DFT results

AuBaSi₃ [I4mm] / r²SCAN / formation energy from the elements: -0.38 eV/atom
CsLaO₂ [R3m] / GGA-PBEsol / elastic stiffness c33: 113.1 GPa / elastic stiffness c44: 6.18 GPa / Poisson's ratio (Voigt–Reuss–Hill average): 0.350
Al2LaInSi [I4mm] / GGA-PBEsol / B_0: 73 GPa
Al₄AuRu₃ [Pmmm] / GGA-PBEsol / ρ(300 K): 4.3 micro-ohm cm
Au₂MgSrZn₂ [P-3m1] / GGA-PBEsol / basal-plane ρλ: 9.981 10⁻¹⁶ Ω m² / out-of-plane (c-axis) ρλ product: 21.80 10⁻¹⁶ Ω m² / Poisson's ratio (Voigt–Reuss–Hill average): 0.325 / v_L (polycrystal): 3.431 km/s / polycrystalline transverse sound velocity: 1.749 km/s / θ_D from elastic constants: 212.9 K
CsF₆LiZn [P312], +1.5% shear strain between [11-20] and [1-100] / GGA-PBEsol (remark: without LO-TO splitting) / maximum zone-center phonon frequency (no LO-TO splitting): 464 cm-1
Cu₄Hg [I4/m] / GGA-PBEsol / formation energy from the elements: 0.07 eV/atom
NaRhS₂ [P-3m1] / r²SCAN / volume per atom: 17.7 A^3/atom